DFT results

Compound & Functional & Shortest adsorbate-to-substrate Ni–Al bond distance [Å] & Shortest adsorbate-to-substrate C–Al bond distance [Å] & Longest Ni-C bond length in the adsorbate [Å] & Longest C-H bond length in the adsorbate [Å] & Maximum C–C bond distance in the adsorbate [Å] \\
\hline
Ni(CH2CHCH2)(ads) on Ni2Al3(10-11) with Al termination & rev-vdW-DF2 & 2.32 & 2.43 & 2.13 & 1.10 & 1.45 \\